We ran RPBE on atomic H adsorbed on bare cubic TaN(100), distorted (surface concentration 0.65E14 cm-2) (remark: the same calculation in r2SCAN+rVV10 missed its lab check; distant slab atoms move, so it may depend on the cell's size; the thin slab distorts; the surface is metastable, as it has a lower form) and found that its binding energy to the surface (negative if bound) is -2.64 eV and its energy of adsorption from half an isolated H2 molecule is -0.35 eV.
When F adatom on a bare Ru(0001) slab (surface concentration 0.99E14 cm-2) is calculated with rev-vdW-DF2 (remark: the same calculation in r2SCAN+rVV10 missed its lab check), the binding energy to the surface (negative if bound) is -4.28 eV and the energy of adsorption from half an isolated F2 molecule is -3.10 eV.
We ran ωB97M-V//r²SCAN+rVV10 on SiMe3(NHSiMe3) adsorbed on fluorinated monoclinic HfO2(001), with 7.6 bridging F per nm² (0.95 intact molecules per nm²) (remark: not checked against measurements; one of several forms of this termination; the surface is metastable, as it has a lower form) and found that its binding energy to the surface (negative if bound) is -1.15 eV.
When H-precovered Mo(110) (10.7 H per nm²) with adsorbed MoF6 (1.12 nm² of surface per periodic cell) is calculated with RPBE//rev-vdW-DF2 (remark: the same calculation in rev-vdW-DF2 missed its lab check on clean surfaces; a bond is so stretched that an adsorbate may be little more than its pieces; an adsorbed state may be short-lived; a ligand has nearly left the adsorbed molecule), the ΔE_ads (negative for stable adsorption) is -0.66 eV.
We ran r²SCAN+rVV10 on atomic Br adsorbed on Si0.5Ge0.5(100)-(2×1), with one H on each dimer atom (surface concentration 0.82E14 cm-2) (remark: not checked against measurements; one random arrangement of the alloy; a bond of the surface opens) and found that its binding energy to the surface (negative if bound) is -1.70 eV and its energy of adsorption from half an isolated Br2 molecule is -0.54 eV.
We ran HSE06-D3//r²SCAN+rVV10 on iPrOH adsorbed on bare AlN(10-10) (1.08 intact molecules per nm²) (remark: not checked against measurements; at best metastable, as a reacted form is lower in r2SCAN+rVV10) and found that its binding energy to the surface (negative if bound) is -1.82 eV.
We ran r²SCAN+rVV10 on SiH2(NHtBu)2 adsorbed on Si(100)-(2×1), with one Cl on each dimer atom (coverage 0.42 per nm², intact) (remark: not checked against measurements) and found that its binding energy to the surface (negative if bound) is -0.49 eV.
When adsorbed HCOOH on clean TiN(100) (0.86 intact molecules per nm²) is calculated with vdW-DF2 (remark: the same calculation in r2SCAN+rVV10 missed its lab check; the program warned about an electronic state; at best metastable, as a reacted form is lower in r2SCAN+rVV10), the binding energy to the surface (negative if bound) is -0.87 eV.
We ran HSE06-D3//r²SCAN+rVV10 on Si(nPr)(OMe)3 adsorbed on α-cristobalite SiO2(101) with 2.4 OSiMe3 and 2.4 OH per nm² (0.61 intact molecules per nm²) (remark: not checked against measurements; distant slab atoms move, so it may depend on the cell's size; one of several forms of this termination) and found that its binding energy to the surface (negative if bound) is -0.76 eV.
We ran rev-vdW-DF2//r²SCAN+rVV10 on SiH2(NHtBu)2 adsorbed on β-Si3N4(0001) with 6.0 NH2 and 6.0 NH per nm² (0.67 intact molecules per nm²) (remark: not checked against measurements) and found that its binding energy to the surface (negative if bound) is -0.62 eV.
When HCOOH on the bare tantalum (110) surface (0.81 intact molecules per nm²) is calculated with r²SCAN+rVV10 (remark: this method missed its lab check), the binding energy to the surface (negative if bound) is -2.71 eV.
When CH4 adsorbed on bare monoclinic ZrO2(-111) (coverage 0.75 per nm², intact) is calculated with ωB97M-V//r²SCAN+rVV10, the binding energy to the surface (negative if bound) is -0.30 eV.
We ran r²SCAN+rVV10 on GaCl3 on hydroxylated α-Al2O3(0001) with 15.3 bridging OH per nm² (0.73 intact molecules per nm²) (remark: not checked against measurements; counts from the monomer, though the vapour can be largely dimers) and found that its binding energy to the surface (negative if bound) is -2.14 eV.
We ran rev-vdW-DF2 on Zr(NMe2)4 adsorbed on bare Co(0001) (0.68 intact molecules per nm²) (remark: the same calculation in r2SCAN+rVV10 missed its lab check) and found that its binding energy to the surface (negative if bound) is -2.34 eV.
We ran ωB97M-V//r²SCAN+rVV10 on TiCl4 adsorbed on GaN(0001), with H on three in four of the top Ga atoms (coverage 0.95 per nm², intact) (remark: not checked against measurements; the slab has an unscreened polarization field; a bond of the surface opens) and found that its binding energy to the surface (negative if bound) is -1.89 eV.
When I/NiAl(110) (Al/Ni termination, O precoverage 10.7 nm⁻²) (0.94 nm² of surface per periodic cell) is calculated with RPBE//rev-vdW-DF2 (remark: the same calculation in rev-vdW-DF2 missed its lab check on clean surfaces; the surface itself rearranges), the ΔE_ads (negative for stable adsorption) is -1.64 eV and the change in E_ads with respect to the pristine surface (positive = less strongly bound) is 0.50 eV.